crystal, symmetry, experiment, method, result
Bi7 Th10, "P3̄1m, no. 162", -, r2SCAN+rVV10, volume 31.2 Å³/atom
β-PbF₂, -, formation enthalpy -2.3359 eV/atom (beta), r2SCAN+rVV10, formation energy -2.58 eV/atom
Hg2 P2 Se6, "C2/m, no. 12", "Hg2 P2 Se6 (monoclinic, C2/c): density 6.05 g/cm³ (directly measured, not X-ray)", r2SCAN+rVV10, density 5.73 g/cm³; energy above competing phases 12 meV/atom; cohesive energy 2.64 eV/atom
Cs1 In1 Pt5 Te2, "P4/mmm, no. 123", -, DFT-r2SCAN, surface energy of the lowest termination of the easiest face 0.26 J/m²